Simulation summary

At the r2SCAN+U level, Li3Ni2O6Sb (#12) (at T = 300 K) shows an a-axis phonon thermal conductivity κph of 5.5 W/m-K, a lattice contribution to the b-axis thermal conductivity of 5.4 W/m-K and a lattice thermal conductivity along [001] of 3.6 W/m-K.

At the r²SCAN level, In6O12Re (#148) (at T = 300 K) shows an a-axis phonon thermal conductivity κph of 1.8 W/m-K, a lattice contribution to the b-axis thermal conductivity of 1.8 W/m-K and a lattice thermal conductivity along [001] of 2.6 W/m-K.